First-principles data

formula, space group, method, result
ThCr2Si2-type SrCo2Si2, -, r²SCAN, mean α_L (100 K) 5.9 ×10⁻⁶ K⁻¹; mean α_L (200 K) 8.8 ×10⁻⁶ K⁻¹; mean α_L (300 K) 9.8 ×10⁻⁶ K⁻¹; mean α_L (400 K) 10.2 ×10⁻⁶ K⁻¹; mean α_L (500 K) 10.4 ×10⁻⁶ K⁻¹; mean α_L (700 K) 10.6 ×10⁻⁶ K⁻¹
Cd3BeS4, I-42m, r²SCAN, mean α_L (1300 K) 7.6 ×10⁻⁶ K⁻¹